Relaxed structures from a DFT study of interstitial H near the interface of SiO2 on Ge(001)

They can include metastable forms and reference structures, such as a clean host or a free molecule. Learned potentials proposed many of the starting structures, and made any amorphous part.

A periodic cell (Ge96H5O71Si30, net moment 1 μB), relaxed in HSE06:
202
Lattice="11.3532 0 0 0 11.3532 0 -0.0758 -0.4005 28.642" pbc="T T T"
O 8.103 7.836 0.087
O 5.61 11.188 0.402
O 11.123 5.834 0.53
Ge 9.83 10.102 0.643
Ge 6.823 6.798 0.716
Ge 10.219 4.355 0.845
Ge 6.644 1.106 1.071
Ge 1.978 1.842 1.128
Ge 3.638 3.669 1.086
Ge 4.503 10.009 1.101
Ge 1.085 6.81 1.187
Ge 7.905 4.791 1.578
Ge 11.205 8.643 2.2
Ge 0.032 2.765 2.314
Ge 5.669 8.289 2.346
Ge 8.425 11.276 2.264
Ge 5.4 2.672 2.446
Ge 2.686 5.467 2.43
Ge 2.838 11.281 2.394
H 9.004 6.245 2.874
Ge 9.876 1.337 3.661
Ge 6.96 4.08 3.699
Ge 4.16 6.945 3.729
Ge 9.946 7.171 3.742
Ge 7.104 9.771 3.728
Ge 1.333 9.873 3.699
Ge 4.168 1.23 3.938
Ge 1.31 4.129 3.901
Ge 11.282 -0.071 5.129
Ge 8.451 2.728 5.106
Ge 5.618 5.567 5.136
Ge 2.738 8.407 5.111
Ge 11.255 5.639 5.175
Ge 8.484 8.426 5.21
Ge 5.666 11.166 5.197
Ge 2.754 2.704 5.271
Ge 9.828 4.187 6.546
Ge 1.314 1.302 6.623
Ge 7.069 1.296 6.569
Ge 4.217 4.152 6.595
Ge 1.355 7.008 6.594
Ge 7.03 6.984 6.563
Ge 4.173 9.786 6.566
Ge 9.895 9.857 6.593
Ge 8.469 -0.1 8.005
Ge 5.631 2.712 7.988
Ge 11.258 2.769 7.97
Ge 2.784 5.573 7.991
Ge 8.428 5.572 7.995
Ge 5.598 8.38 7.972
Ge 11.294 8.425 8.014
Ge 2.759 11.222 7.985
Ge 4.191 1.286 9.393
Ge 9.874 1.343 9.391
Ge 1.353 4.149 9.402
Ge 7.036 4.141 9.415
Ge 4.203 6.979 9.41
Ge 9.857 6.988 9.417
Ge 1.353 9.837 9.437
Ge 7.013 9.812 9.378
Ge 5.602 -0.139 10.809
Ge 11.282 -0.054 10.814
Ge 2.77 2.702 10.811
Ge 8.458 2.717 10.815
Ge 5.61 5.553 10.822
Ge 11.294 5.565 10.822
Ge 2.797 8.413 10.804
Ge 8.421 8.419 10.817
Ge 7.044 1.27 12.202
Ge 4.209 4.105 12.218
Ge 9.893 4.104 12.229
Ge 1.383 7.008 12.197
Ge 7.005 6.994 12.243
Ge 9.819 9.904 12.195
Ge 1.355 1.311 12.28
Ge 4.184 9.818 12.261
Ge 11.304 8.518 13.502
Ge 5.645 2.657 13.612
Ge 2.797 5.547 13.586
Ge 8.448 5.531 13.572
Ge 2.746 -0.145 13.697
Ge 8.405 -0.096 13.714
Ge 11.289 2.71 13.721
Ge 5.57 8.393 13.698
Ge 9.933 7.011 14.802
Ge 7.075 4.08 14.997
Ge 4.189 1.285 15.06
Ge 1.341 4.232 15.065
Ge 4.133 6.966 15.095
Ge 1.333 9.78 15.127
Ge 6.966 9.804 15.139
Ge 9.85 1.296 15.172
Ge 0.385 6.199 16.197
Ge 8.702 8.487 16.242
Ge 3.041 3.022 16.306
Ge 5.472 5.315 16.317
Ge 2.236 7.868 16.349
Ge 8.789 3.089 16.434
Ge 5.544 -0.103 16.55
Ge 11.008 10.937 16.527
H 9.863 4.168 16.583
O 9.918 9.597 16.832
O 4.213 4.215 16.889
O 6.675 0.977 17.369
O 6.455 5.709 17.744
O 8.275 7.646 17.718
O 2.43 2.344 17.832
O 10.885 6.068 17.755
H 2.532 8.187 17.813
O 4.62 10.46 17.861
O 8.37 2.735 18.124
O 5.725 8.125 18.117
O 11.288 0.003 18.231
Si 6.946 7.095 18.417
Si 7.062 1.929 18.618
O 1.307 4.54 18.723
O 5.868 2.935 18.982
Si 5.194 9.4 18.95
Si 2.217 3.279 19.128
Si 0.168 5.592 19.156
O 8.978 10.569 19.393
Si 10.579 10.74 19.556
O 3.577 3.895 19.702
O 6.43 10.005 19.766
O 0.822 6.869 19.904
O 11.118 9.26 19.895
O 7.318 1.1 19.972
O 7.296 7.01 20.009
O 4.089 8.883 19.989
Si 5.096 3.719 20.138
O 10.414 4.868 20.061
Si 7.658 10.905 20.246
O 1.566 2.434 20.338
O 5.636 5.196 20.4
O 10.882 0.366 20.805
Si 0.533 8.19 20.787
Si 6.912 5.864 21.09
O 9.576 2.615 21.223
O 8.095 4.782 21.226
Si 9.598 4.229 21.287
O 1.9 8.874 21.32
Si 3.436 8.391 21.373
O 3.403 6.768 21.49
O 5.175 2.99 21.58
O 1.698 4.553 21.85
O 7.872 10.653 21.818
Si 10.467 1.448 21.919
Si 1.628 2.91 21.888
O 11.096 7.701 22.119
Si 2.695 5.689 22.481
O 0.387 2.177 22.593
O 6.504 6.394 22.569
O 4.221 9.067 22.616
O 2.917 2.418 22.708
O 10.34 4.635 22.669
Si 4.277 3.266 22.899
O 9.686 0.68 23.11
Si 8.203 0.063 23.204
O 3.889 4.822 23.156
O 7.193 1.298 23.441
O 1.799 6.582 23.49
O 4.883 0.129 23.575
Si 0.398 7.405 23.576
Si 4.379 9.995 23.933
Si 9.931 5.156 24.133
O 8.354 5.376 24.059
Si 7.073 6.322 24.087
O 5.093 2.708 24.151
Si 5.802 1.268 24.252
O 0.649 8.832 24.273
O 10.717 6.53 24.444
O 7.994 10.362 24.41
O 7.531 7.802 24.5
O 2.934 10.17 24.614
O 5.516 9.387 24.924
Si 7.115 9.216 25.135
O 6.131 5.678 25.25
O 10.196 4.106 25.331
Si 1.66 9.501 25.324
O 6.073 1.023 25.832
O 8.286 2.433 26.108
O 0.833 10.586 26.201
O 2.237 8.331 26.279
Si 9.206 3.696 26.543
Si 6.519 5.006 26.687
H 9.613 7.748 26.724
O 7.529 9.188 26.709
Si 6.851 2.076 26.785
O 5.999 3.473 26.841
O 8.153 4.922 26.872
Si 8.643 8.417 27.615
O 10.057 3.303 27.848
Si 0.805 10.861 27.8
O 5.888 5.919 27.869
Si 2.411 8.334 27.875
O 1.651 0.849 28.101
O 7.139 1.484 28.24
H 3.962 3.613 28.3
O 3.911 8.721 28.3
O 1.951 6.898 28.415
O 10.722 -0.341 28.517
O 1.454 9.518 28.488

A periodic cell (Ge96H5O71Si30, charge +1), relaxed in HSE06:
202
Lattice="11.3532 0 0 0 11.3532 0 -0.0758 -0.4005 28.642" pbc="T T T"
O 8.069 7.946 0.055
O 11.282 5.744 0.405
O 5.624 11.222 0.385
Ge 9.822 10.174 0.561
Ge 6.858 6.89 0.773
Ge 10.252 4.396 0.883
Ge 6.673 1.129 1.035
Ge 4.485 10.056 1.043
Ge 1.988 1.859 1.092
Ge 3.63 3.708 1.05
Ge 1.116 6.816 1.142
Ge 8.345 5.446 2.091
Ge 11.185 8.673 2.07
Ge 8.427 11.28 2.243
Ge 0.03 2.739 2.289
Ge 5.611 8.339 2.325
Ge 5.443 2.731 2.366
Ge 2.69 5.487 2.434
Ge 2.84 11.303 2.365
Ge 9.581 7.245 3.337
Ge 9.883 1.319 3.649
Ge 6.999 4.116 3.669
Ge 4.173 6.94 3.727
Ge 7.083 9.781 3.701
Ge 1.315 9.858 3.653
Ge 4.236 1.246 3.878
Ge 1.384 4.039 3.871
H 10.709 6.265 4.122
Ge 8.435 2.698 5.078
Ge 5.618 5.538 5.126
Ge 2.74 8.405 5.076
Ge 11.287 11.26 5.107
Ge 8.445 8.392 5.167
Ge 5.672 11.165 5.182
Ge 2.814 2.646 5.261
Ge 0.085 5.384 5.391
Ge 4.17 9.779 6.546
Ge 9.905 9.812 6.544
Ge 1.33 1.269 6.603
Ge 7.068 1.276 6.566
Ge 4.227 4.127 6.593
Ge 9.77 4.099 6.598
Ge 7.019 6.949 6.554
Ge 1.397 7.035 6.62
Ge 5.638 2.691 7.993
Ge 11.276 2.716 7.982
Ge 2.8 5.544 8
Ge 8.417 5.562 8.012
Ge 5.596 8.365 7.955
Ge 11.281 8.408 8.018
Ge 2.763 11.2 7.985
Ge 8.473 11.207 7.974
Ge 4.192 1.266 9.393
Ge 9.872 1.289 9.385
Ge 1.355 4.125 9.405
Ge 7.034 4.118 9.427
Ge 4.214 6.964 9.412
Ge 9.86 6.964 9.427
Ge 1.355 9.816 9.436
Ge 7.012 9.79 9.368
Ge 11.283 -0.087 10.82
Ge 2.773 2.679 10.815
Ge 8.463 2.683 10.809
Ge 5.61 5.534 10.83
Ge 11.298 5.54 10.827
Ge 2.796 8.388 10.806
Ge 8.416 8.399 10.816
Ge 5.605 11.193 10.806
Ge 7.041 1.248 12.204
Ge 4.205 4.087 12.225
Ge 9.894 4.074 12.226
Ge 1.383 6.984 12.205
Ge 9.815 9.876 12.199
Ge 1.352 1.288 12.28
Ge 7.003 6.976 12.251
Ge 4.187 9.795 12.259
Ge 11.297 8.488 13.509
Ge 5.643 2.639 13.616
Ge 2.796 5.526 13.598
Ge 8.449 5.505 13.568
Ge 2.745 -0.17 13.691
Ge 8.402 -0.12 13.713
Ge 11.289 2.687 13.725
Ge 5.569 8.377 13.709
Ge 9.924 6.983 14.812
Ge 7.076 4.063 14.999
Ge 4.179 1.265 15.053
Ge 1.337 4.211 15.075
Ge 4.132 6.946 15.108
Ge 1.333 9.754 15.122
Ge 9.844 1.271 15.169
Ge 6.969 9.789 15.15
Ge 0.373 6.174 16.213
Ge 3.038 3 16.313
Ge 5.482 5.301 16.331
Ge 8.694 8.458 16.261
Ge 8.789 3.068 16.432
Ge 2.229 7.846 16.358
Ge 5.537 -0.109 16.545
Ge 11.006 10.912 16.515
H 9.872 4.139 16.569
O 9.939 9.552 16.815
O 4.221 4.191 16.869
O 6.635 1.002 17.362
O 8.267 7.634 17.744
O 2.435 2.335 17.843
O 6.453 5.689 17.767
O 10.861 6.035 17.761
H 2.528 8.178 17.817
O 4.606 10.435 17.833
O 8.362 2.725 18.117
O 5.713 8.099 18.12
O 11.286 -0.009 18.211
Si 6.936 7.079 18.445
Si 7.043 1.94 18.618
O 1.256 4.496 18.745
Si 5.179 9.385 18.934
O 5.871 2.965 18.997
Si 2.222 3.274 19.138
Si 0.147 5.581 19.172
O 8.963 10.581 19.354
Si 10.564 10.74 19.537
O 3.574 3.953 19.657
O 6.418 10 19.737
O 0.82 6.873 19.878
O 11.089 9.258 19.885
O 7.295 1.098 19.962
O 7.277 7.008 20.041
O 4.064 8.881 19.967
Si 5.074 3.739 20.144
O 10.396 4.907 20.117
Si 7.644 10.902 20.216
O 1.636 2.408 20.367
O 5.623 5.202 20.454
O 10.867 0.38 20.772
Si 0.514 8.187 20.768
Si 6.899 5.871 21.14
O 9.565 2.628 21.22
Si 9.585 4.239 21.331
O 8.083 4.794 21.282
O 1.875 8.88 21.305
Si 3.412 8.401 21.355
O 3.384 6.779 21.495
O 5.101 2.979 21.571
O 1.695 4.55 21.849
O 7.867 10.645 21.786
Si 10.458 1.452 21.898
Si 1.633 2.906 21.911
O 11.076 7.684 22.096
Si 2.68 5.697 22.484
O 0.374 2.175 22.581
O 6.496 6.389 22.63
O 4.201 9.098 22.583
O 10.313 4.609 22.734
O 2.889 2.437 22.792
Si 4.258 3.282 22.919
O 9.68 0.674 23.084
Si 8.195 0.065 23.164
O 3.88 4.843 23.169
O 7.187 1.302 23.403
O 1.771 6.582 23.49
O 4.864 0.159 23.564
Si 0.373 7.411 23.558
Si 4.361 10.019 23.9
O 5.119 2.737 24.148
O 8.332 5.359 24.146
Si 7.062 6.325 24.15
Si 5.806 1.285 24.228
Si 9.917 5.166 24.188
O 0.626 8.85 24.237
O 10.686 6.56 24.446
O 7.984 10.369 24.371
O 7.534 7.808 24.536
O 2.92 10.181 24.594
O 5.498 9.398 24.882
Si 7.093 9.243 25.102
Si 1.639 9.512 25.284
O 10.22 4.168 25.429
O 6.123 5.73 25.352
O 6.092 1.03 25.808
O 8.285 2.478 26.076
O 2.195 8.335 26.249
O 0.823 10.605 26.169
Si 9.187 3.722 26.59
H 9.567 7.79 26.676
O 7.49 9.271 26.683
Si 6.864 2.083 26.759
Si 6.519 5.003 26.758
O 5.998 3.468 26.86
O 8.147 4.945 26.946
Si 8.612 8.493 27.555
Si 2.424 8.373 27.834
Si 0.819 10.891 27.76
O 9.924 3.268 27.949
O 5.909 5.819 28.03
O 1.686 0.866 28.066
O 7.19 1.493 28.213
O 3.925 8.81 28.212
H 3.917 3.665 28.259
O 2.049 6.938 28.438
O 10.743 -0.274 28.49
O 1.448 9.539 28.459

A periodic cell (Ge192H9O142Si60, charge +1), relaxed in HSE06:
403
Lattice="11.3532 11.3532 0 -11.3532 11.3532 0 -0.0758 -0.4005 28.642" pbc="T T T"
O -3.26 19.21 0.036
O -5.743 11.195 0.346
O -0.028 5.699 0.372
O 5.641 11.204 0.376
O -0.179 17.142 0.49
Ge -1.508 10.106 0.612
Ge 9.819 10.129 0.607
Ge 6.814 6.871 0.729
Ge -4.425 6.866 0.799
Ge -1.083 4.378 0.88
Ge -1.072 15.673 0.851
Ge 3.637 3.678 1.041
Ge -6.858 10.023 1.045
Ge 4.501 10.046 1.046
Ge -4.687 12.436 1.028
Ge 6.686 12.465 1.036
Ge 3.66 15.039 1.031
Ge 1.134 6.788 1.131
Ge -9.371 13.194 1.092
Ge 2.01 13.194 1.086
Ge 1.121 18.144 1.152
Ge -3.18 16.528 1.902
Ge -0.188 8.573 2.146
Ge -0.112 20.014 2.122
Ge -2.921 5.469 2.154
Ge -2.923 11.247 2.245
Ge 0.045 2.734 2.297
Ge -5.705 8.326 2.322
Ge 5.623 8.325 2.334
Ge 8.442 11.275 2.262
Ge 0.061 14.064 2.305
Ge 2.705 5.457 2.418
Ge -8.501 11.294 2.36
Ge 2.843 11.286 2.37
Ge -5.934 14.031 2.368
Ge 5.462 14.081 2.367
Ge 2.722 16.817 2.407
H -2.371 17.705 2.801
Ge -1.546 7.026 3.576
Ge 1.315 9.835 3.639
Ge -1.479 12.66 3.642
Ge 4.159 6.936 3.719
Ge -4.261 9.765 3.715
Ge 7.095 9.775 3.7
Ge 9.886 12.685 3.658
Ge -4.403 15.403 3.694
Ge 7.023 15.471 3.654
Ge 4.182 18.296 3.713
Ge 1.354 21.23 3.679
Ge -1.298 18.621 3.801
Ge 1.314 4.115 3.877
Ge -7.158 12.602 3.898
Ge 4.216 12.623 3.872
Ge 1.335 15.469 3.862
Ge -0.143 5.625 5.106
Ge -2.88 8.359 5.14
Ge 2.724 8.399 5.087
Ge -0.067 11.244 5.1
Ge 11.291 11.273 5.118
Ge -2.899 14.052 5.096
Ge 8.446 14.074 5.097
Ge -5.745 16.901 5.124
Ge 5.628 16.89 5.116
Ge 2.75 19.752 5.093
Ge 8.445 8.426 5.209
Ge -5.684 11.172 5.179
Ge 5.662 11.176 5.172
Ge 2.772 14.044 5.241
Ge -8.59 14.053 5.245
Ge -0.084 16.942 5.171
Ge -1.524 4.175 6.526
Ge -4.325 6.96 6.543
Ge 1.319 6.99 6.54
Ge -7.173 9.784 6.548
Ge -1.466 9.803 6.533
Ge 4.168 9.782 6.531
Ge -1.536 15.515 6.54
Ge 1.33 1.292 6.604
Ge 7.025 6.949 6.558
Ge 9.904 9.848 6.577
Ge -4.288 12.632 6.563
Ge 1.324 12.63 6.581
Ge 7.064 12.639 6.552
Ge -7.141 15.488 6.588
Ge 4.218 15.49 6.575
Ge 1.356 18.361 6.575
Ge 5.588 8.371 7.949
Ge -0.086 14.093 7.946
Ge -0.093 2.756 7.951
Ge -2.924 5.554 7.985
Ge 2.76 5.565 7.959
Ge -5.753 8.364 7.953
Ge -0.068 8.403 7.992
Ge -8.591 11.208 7.978
Ge -2.881 11.21 7.97
Ge 2.759 11.206 7.97
Ge 8.461 11.24 7.991
Ge -5.722 14.053 7.986
Ge 5.628 14.053 7.981
Ge -2.922 16.906 8.001
Ge 2.782 16.909 7.974
Ge -0.063 19.763 8.01
Ge -1.479 1.329 9.372
Ge 1.35 4.135 9.384
Ge -1.5 6.973 9.404
Ge 4.186 6.966 9.382
Ge -4.342 9.794 9.362
Ge 1.346 9.819 9.415
Ge 7.006 9.797 9.361
Ge -7.163 12.626 9.387
Ge 4.187 12.625 9.38
Ge -1.481 12.663 9.36
Ge -4.322 15.477 9.416
Ge 1.352 15.482 9.382
Ge 7.034 15.48 9.407
Ge -1.496 18.328 9.415
Ge 4.199 18.32 9.392
Ge 1.354 21.178 9.429
Ge -0.08 -0.069 10.808
Ge 2.766 2.692 10.804
Ge 5.596 5.545 10.81
Ge -0.061 5.55 10.811
Ge -8.559 8.394 10.8
Ge -2.938 8.402 10.811
Ge 2.787 8.396 10.795
Ge 8.411 8.406 10.811
Ge -5.75 11.197 10.804
Ge 5.598 11.2 10.804
Ge -0.078 11.277 10.804
Ge -2.892 14.041 10.803
Ge 2.767 14.04 10.805
Ge 8.456 14.052 10.809
Ge -0.055 16.898 10.814
Ge 5.604 16.893 10.815
Ge -1.461 4.09 12.219
Ge 4.2 4.094 12.212
Ge -4.359 6.983 12.241
Ge 1.375 6.989 12.192
Ge 6.989 6.984 12.237
Ge -1.543 9.885 12.188
Ge 9.809 9.89 12.187
Ge -4.31 12.604 12.196
Ge 7.039 12.608 12.195
Ge -1.46 15.436 12.216
Ge 4.203 15.444 12.213
Ge 1.382 18.34 12.194
Ge 1.348 1.3 12.269
Ge -7.17 9.801 12.254
Ge 4.177 9.801 12.25
Ge 1.347 12.648 12.267
Ge -0.066 8.493 13.503
Ge -0.062 19.849 13.496
Ge -2.914 5.511 13.568
Ge 2.788 5.534 13.588
Ge -5.715 13.995 13.607
Ge 5.638 13.994 13.614
Ge -2.916 16.863 13.557
Ge 2.795 16.884 13.591
Ge -0.074 2.693 13.72
Ge -5.787 8.383 13.706
Ge 5.561 8.386 13.704
Ge -8.612 11.196 13.688
Ge -2.955 11.234 13.714
Ge 2.74 11.193 13.691
Ge 8.394 11.239 13.712
Ge -0.071 14.042 13.72
Ge -1.436 6.986 14.812
Ge -1.433 18.339 14.797
Ge -4.282 4.066 14.999
Ge -4.283 15.419 14.991
Ge 1.324 4.222 15.066
Ge 4.123 6.953 15.096
Ge -4.386 9.787 15.148
Ge 1.328 9.756 15.115
Ge 6.962 9.792 15.145
Ge -7.177 12.627 15.051
Ge 4.176 12.624 15.055
Ge 1.327 15.571 15.064
Ge 4.13 18.304 15.101
Ge 1.329 21.114 15.112
Ge -1.513 1.277 15.164
Ge -1.511 12.627 15.166
Ge 0.365 6.18 16.215
Ge 0.37 17.536 16.2
Ge -2.657 19.817 16.248
Ge 3.032 3.013 16.307
Ge 5.47 5.304 16.323
Ge -2.661 8.459 16.269
Ge 3.034 14.364 16.31
Ge 5.475 16.658 16.336
Ge 2.23 19.21 16.346
Ge -2.567 3.071 16.429
Ge 2.228 7.855 16.353
Ge -2.566 14.427 16.422
Ge -0.351 10.909 16.52
Ge 11.002 10.915 16.518
Ge -5.817 11.249 16.543
H -1.481 4.142 16.568
Ge 5.535 11.249 16.551
H -1.48 15.498 16.56
O -1.442 9.573 16.842
O -1.443 20.93 16.832
O 4.218 4.193 16.883
O 4.221 15.543 16.883
O 6.643 12.349 17.373
O -4.709 12.351 17.363
O -3.087 18.983 17.726
O 2.423 2.343 17.834
O -4.919 5.694 17.782
O -0.492 6.042 17.77
O -3.092 7.63 17.752
H 2.532 8.187 17.812
O -6.746 10.448 17.841
O 2.432 13.694 17.841
O -4.916 17.053 17.759
O -0.483 17.4 17.755
H 2.526 19.539 17.807
O 4.607 10.451 17.852
O -2.986 2.728 18.119
O -5.641 8.111 18.128
O 5.718 8.12 18.119
O -2.988 14.087 18.111
O -0.076 -0.004 18.217
O -0.064 11.341 18.218
Si 6.933 7.087 18.429
Si -4.426 7.082 18.454
Si -4.304 13.296 18.612
Si 7.053 13.291 18.624
O 1.279 4.522 18.743
O 1.274 15.866 18.742
Si -6.175 9.397 18.94
Si 5.179 9.395 18.946
O -5.48 14.316 18.991
O 5.878 14.313 19.005
Si 2.214 3.275 19.133
Si 2.224 14.631 19.137
Si 0.153 5.587 19.176
Si 0.153 16.94 19.162
O -2.389 10.58 19.364
O 8.961 10.566 19.372
Si -0.787 10.741 19.543
Si 10.561 10.74 19.543
O 3.571 3.916 19.686
O -4.938 10.011 19.747
O 3.579 15.291 19.673
O 6.411 10.008 19.762
O 0.82 6.877 19.89
O -0.262 9.26 19.902
O 0.821 18.226 19.883
O -0.254 20.614 19.888
O -7.287 8.891 19.976
O 4.069 8.878 19.979
O -4.048 12.459 19.96
O 7.311 12.453 19.97
O -4.075 18.366 20.025
O -0.941 4.894 20.12
O -4.091 7.013 20.054
Si -6.27 15.086 20.143
O -0.956 16.251 20.09
Si -3.708 10.91 20.221
Si 7.646 10.902 20.233
Si 5.082 15.082 20.154
O 1.591 2.418 20.351
O 1.62 13.769 20.361
O -5.735 16.56 20.431
O 5.627 16.545 20.473
O -0.494 0.377 20.782
Si 0.516 8.189 20.783
O -0.486 11.735 20.779
Si 0.518 19.541 20.772
Si -4.457 17.226 21.115
O -1.789 2.629 21.236
Si -4.454 5.872 21.154
O -1.791 13.982 21.214
Si -1.761 4.241 21.336
O -3.259 4.805 21.284
O 1.88 8.879 21.318
Si -1.77 15.594 21.306
O -3.274 16.147 21.255
O 1.88 20.228 21.314
Si -7.936 8.398 21.361
Si 3.416 8.396 21.367
O 3.384 6.774 21.499
O 3.392 18.128 21.491
O -6.209 14.342 21.579
O 5.112 14.318 21.58
O 7.87 10.645 21.804
O -3.487 10.655 21.791
O 1.696 15.906 21.848
Si -0.896 1.451 21.91
Si 1.626 2.904 21.898
O 1.69 4.548 21.852
Si -0.898 12.81 21.899
Si 1.628 14.262 21.906
O -0.273 7.683 22.11
O -0.275 19.039 22.098
Si 2.68 5.691 22.486
Si 2.687 17.048 22.481
O 0.379 2.169 22.588
O -4.855 6.38 22.649
O 6.494 6.395 22.602
O -7.148 9.082 22.597
O 4.204 9.084 22.602
O 0.369 13.537 22.582
O -1.033 4.614 22.738
O -8.45 13.777 22.742
O -1.036 15.979 22.7
O 2.887 13.786 22.78
Si -7.089 14.627 22.908
Si 4.257 14.625 22.92
O -1.676 12.037 23.089
O 9.682 12.027 23.1
O 3.879 4.831 23.165
Si -3.16 11.425 23.17
Si 8.197 11.417 23.183
O 3.883 16.188 23.166
O -4.168 12.661 23.411
O 7.188 12.655 23.413
O 1.776 6.574 23.497
O 1.78 17.937 23.486
Si 0.378 7.404 23.571
O -6.481 11.499 23.557
O 4.873 11.501 23.565
Si 0.381 18.763 23.558
Si -6.99 10.011 23.909
Si 4.362 10.013 23.915
O -3.016 16.725 24.11
Si -4.291 17.682 24.12
Si -1.43 5.16 24.197
O -3.014 5.361 24.154
Si -4.287 6.323 24.172
O 0.635 8.842 24.247
Si -5.552 12.629 24.231
Si 5.806 12.631 24.235
O -6.255 14.074 24.152
O 5.107 14.078 24.156
Si -1.434 16.521 24.158
O 0.631 20.201 24.235
O -3.373 10.371 24.372
O 7.981 10.37 24.393
O -0.656 17.904 24.442
O -0.658 6.551 24.459
O -3.82 7.811 24.547
O 7.525 7.81 24.52
O -8.435 10.189 24.592
O 2.918 10.191 24.598
O -5.855 9.398 24.898
O 5.497 9.398 24.905
Si -4.257 9.247 25.117
Si 7.095 9.236 25.12
Si -9.712 9.512 25.286
Si 1.644 9.509 25.296
O -5.231 17.063 25.306
O -1.126 4.146 25.423
O -5.217 5.731 25.383
O -1.147 15.497 25.378
O -5.27 12.367 25.811
O 6.093 12.37 25.813
O -3.071 13.802 26.074
O 8.296 13.807 26.071
O 2.226 8.336 26.247
O -10.541 10.59 26.174
O 0.813 10.585 26.186
O 2.214 19.689 26.238
Si -2.152 3.696 26.59
H -1.745 7.855 26.632
Si -2.163 15.055 26.554
O 7.504 9.23 26.699
O -3.846 9.286 26.693
Si -4.841 16.344 26.716
H -1.755 19.141 26.679
Si -4.815 4.987 26.784
Si -4.496 13.424 26.759
Si 6.876 13.42 26.761
O -5.361 14.811 26.831
O -3.187 4.921 26.942
O 6.012 14.805 26.855
O -3.211 16.272 26.914
Si -2.711 8.497 27.546
Si 8.63 8.453 27.573
Si 2.444 8.357 27.835
Si -10.552 10.864 27.769
Si 0.82 10.866 27.781
Si 2.402 19.692 27.83
O -1.419 3.239 27.947
O -1.369 14.616 27.884
O 5.884 5.83 27.961
O -5.411 5.766 28.082
O -9.692 12.196 28.069
O 1.671 12.209 28.062
O -7.451 8.737 28.247
O 3.948 8.782 28.221
O 7.202 12.828 28.212
O -4.184 12.861 28.226
H 3.93 14.997 28.236
H 3.941 3.631 28.252
O 2.051 6.92 28.415
O 1.961 18.251 28.374
O -9.916 9.511 28.457
O 1.478 9.525 28.464
O -0.598 11.028 28.536
O 10.725 11.03 28.499
O -3.325 7.476 28.618
